With HSE06, we obtain for a (10-10) slab of AuBi2Sb [R-3m, No. 166] (7.4 Å thick film) a computed Eg of 0.00 eV.
Calculations on AuAlS2 [R-3m, No. 166] with WC yield a computed Eg of 1.48 eV.
Calculations on Sn2Ge8S2Te7Se [Pm, No. 6] with HSE06 yield a computed Eg of 0.53 eV.
With HSE12s, we obtain for a (010) slab of HgZnS2 [Pna21, No. 33] (11.9 Å thick film) a computed Eg of 2.42 eV.
Calculations on Si2CGe [Pmc21, No. 26] with r2SCAN yield a computed Eg of 0.00 eV.
With HSE06, we obtain for MoW3Ru10Cu2 [Imm2] a computed Eg of 0.00 eV.
With rev-vdW-DF2, we obtain for a (101) slab of TiNb2Ru3 [P4/mmm, No. 123] (11.6 Å thick film) a computed Eg of 0.00 eV.
Calculations on YAu3Ga2 [C2/m, No. 12] with r²SCAN-L yield a computed Eg of 0.00 eV.
Calculations on a (100) slab of TlIn4I5 [Immm, No. 71] (7.2 Å thick film) with HSE03 yield a computed Eg of 1.61 eV.
With HSE06, we obtain for YPt2Si [Pnma] a computed Eg of 0.00 eV.
With HSE06, we obtain for a (010) slab of Cs2Zn2STe2 [C2/m, No. 12] (11.0 Å thick film) a computed Eg of 2.79 eV.
With PBEsol, we obtain for PdIn2 [Fm-3m, No. 225] a computed Eg of 0.00 eV.
With r2SCAN, we obtain for the (001) surface of TaRh [P4/nmm] (6.0 Å film) a computed Eg of 0.00 eV. In experiments on bulk TaRh (phase not stated), the band gap is 0 eV (a metal, no gap).
With HSE06, we obtain for a (110) slab of NaBH4 [P42/nmc, No. 137] (9.0 Å thick film) a computed Eg of 7.26 eV.
Calculations on a (100) slab of FeIrPt6 [I4/mmm, No. 139] (7.7 Å thick film) with HSE06 yield a computed Eg of 0.00 eV.
With HSE06, we obtain for NbV2W9 [Immm, No. 71] a computed Eg of 0.00 eV.
With HSE06, we obtain for a (100) slab of Ag2Zn3Ga2 [C2/m, No. 12] (13.0 Å thick film) a computed Eg of 0.00 eV.
Calculations on a (001)-oriented slab of Au3In (~10 Å thick, outermost In replaced by Sn) with PBEsol yield a computed Eg of 0.00 eV.
With PBEsol, we obtain for V3Au2 [I4/mmm] a computed Eg of 0.00 eV.
Calculations on La2SeSTe4 [Amm2] with HSE06+D3(BJ) yield a computed Eg of 0.00 eV.
Calculations on the (010) surface of InGaBP3 [Cm] (3.7 Å film) with HSE06 yield a computed Eg of 2.42 eV.
With HSE06, we obtain for NbC2 [P63/mmc, No. 194] a computed Eg of 0.00 eV.
Calculations on B2AsP [P-4m2, No. 115] with HSE06 yield a computed Eg of 1.82 eV.
With HSE06, we obtain for ScMn3S4 [Pm-3m, No. 221] (remark: not the ground state) a computed Eg of 0.00 eV.